Calculated properties

1. TlBiF6 (space group R-3): DFT-PBE V/N 19.0 A^3/atom